DFT results

[harmonic transition-state theory on RPBE//rev-vdW-DF2] surface step Al(CH3)2* + TiCl4* → Al(CH3)2Cl* + TiCl3* on the aluminum-terminated (110) face of Al3Ti (remark: further bonds break past the saddle): lg(kf/s⁻¹) at 200 °C, site-normalised, unit coverages = 6.3, lg(kf/s⁻¹) at 300 °C, site-normalised, unit coverages = 7.4, lg(kf/s⁻¹) at 400 °C, site-normalised, unit coverages = 8.2
[ωB97M-V//ωB97X-D3(BJ)] gaseous FeCpCl⁺, quartet, cation of: chloro(cyclopentadienyl)iron (remark: a ground state's spin is unsure; spin-contaminated): E(sextet) − E(quartet) = 0.10 eV, Eel(doublet) − Eel(quartet) = 0.37 eV
[HSE06 ΔSCF on r2SCAN+rVV10 geometries] amorphous SiO2 surface with OH at an areal density of 4.1 nm⁻², Br atom (in Br2Hf; bonded to Hf; one of 2 alike) of the adsorbed product of the step O-H* + O-HfBr3* → (O)2HfBr2* + HBr (earlier: HfBr4 binds at O-H and loses Br as HBr), adsorption density 0.69 nm⁻² (remark: its lab check passed, but had no case like this; one small patch, and a learned potential made the glass; the surface is metastable, as it has a lower form; the product may have lower forms): binding energy Eb of the bromine 3d5/2 level with respect to the vacuum level of the surface without adsorbates (calibrated to one measured line) = 75.59 eV
[r2SCAN+rVV10] clean (0001) surface of the β polymorph of Si3N4, band of the N-C stretch of CH2 bonded to C and N (mixed with the rock of CH3 bonded to C; the 3rd highest in wavenumber of 3 such; one mode per cell) at the reacting site after the step Hf(NEtMe)4 → Hf(NEtMe)3* + NEtMe*, cell area 1.5 nm² (remark: such values missed their lab check in r2SCAN+rVV10; the product may have lower forms): ν̃_harm = 825 cm-1, harmonic wavenumber with deuterium substituted for hydrogen = 700 cm-1
[r²SCAN] polar orthorhombic (Pca21) Hf0.5Zr0.5O2 with Sc on 6.25% of the cation sites and W on 3.12% of the cation sites, fully relaxed, single Zr15Hf14Sc2WO64 SQS (remark: not checked against measurements): lattice parameter a = 5.264 Å, cell length b = 5.041 Å, c-axis lattice parameter = 5.073 Å
[rev-vdW-DF2] CH3 on Si-terminated hexagonal MoSi2(10-11): shortest adsorbate-to-substrate C–Si bond distance = 1.90 Å, d(C–H) in the adsorbate = 1.10 Å
[ωB97M-V//ωB97X-D3(BJ)] gas-phase dissociation ZnCl2(OMe2) → ZnCl2 + Me2O (remark: not checked against measurements): bond dissociation energy (BDE) at 0 K = 0.72 eV
[r2SCAN+rVV10 + spin-orbit coupling] bismuth adatom on a single layer of InSe in vacuum, with no substrate (remark: its spin or shape changed in this method; such values missed their lab check): (+2/+1) level relative to the valence band maximum = -0.63 eV, (+2/+1) level's depth below the conduction band minimum = 2.68 eV, absolute (+2/+1) transition level (vacuum level = 0) = -6.87 eV, (+1/0) level relative to the valence band maximum = 0.98 eV, donor ionization energy (+1/0) = 1.07 eV, absolute (+1/0) transition level (vacuum level = 0) = -5.26 eV
[r²SCAN] amorphous InGaZnO4, O atom (of a hydroxyl; neighbours Ga at 2.01 Å (which has 5 O), In at 2.18 Å (4 O); H at 0.986 Å; 0.99 Å from the defect) at interstitial H (charge -1; as a hydroxyl; nearest metals Zn at 2.3 Å, Ga at 2.3 Å, In at 2.6 Å, Ga at 2.7 Å and Ga at 3.2 Å) (remark: such values missed their lab check; a learned potential made the glass; it may ionize in a larger cell; metals trap two of the electrons, and in HSE06 such forms are almost never as stable as charge +1; includes a lasting rearrangement of the glass): nuclear quadrupole coupling constant C_Q of ¹⁷O = 6.40 MHz, electric field gradient asymmetry parameter = 0.45
[harmonic transition-state theory on r2SCAN+rVV10//rev-vdW-DF2] reaction Ru(PhEt)(chd)* → Ru(cyclo[CH2CHCHCHCHCH])(PhEt)* + H* on Ru(0001) precovered with 7.5 NH per nm², 1.59 nm² cell, PhEt: ethylbenzene, chd: 1,3-cyclohexadiene (remark: the same calculation in rev-vdW-DF2 missed its lab check on clean surfaces' barriers; any barrier to entering the layer is left out; may be too fast, as any rise to the separated fragments isn't counted): log10 of the reactive sticking coefficient at 300 °C, neglecting site blocking by the layer = -0.4
[HSE06 (partly with r2SCAN force constants) + T-matrix and Boltzmann transport] cubic BAs (F-43m), vacancy on As's site, charge +1, no free-carrier scattering, 1e20 defects/cm³ (remark: the same calculation in r2SCAN missed its lab check on dopants that give free carriers; from a small supercell, whose images affect the defect strongly; a lower structure may have been missed; this charge state may not be the stable one): lattice contribution to thermal conductivity at 300 K including boundary scattering with Lb = 20 nm = 15.5 W/(m K), lattice contribution to thermal conductivity at 300 K including boundary scattering with Lb = 100 nm = 31.7 W/(m K), lattice contribution to thermal conductivity at 300 K including boundary scattering with Lb = 1000 nm = 50.7 W/(m K)
[r2SCAN on HSE06 geometries] elemental silicon-I, vacancy-Ga pair (V_Si–Ga_Si), charge -1, spin 1, about C3v symmetry, nucleus: Si with 3 Si at 2.37 Å, with the most spin, mean of 3 alike (remark: the isotropic part lacks core polarization): isotropic ²⁹Si hyperfine parameter A_iso = -235 MHz, axial spin-dipolar term b of the ²⁹Si A-tensor (A∥ = a_iso + 2b) = -18.6 MHz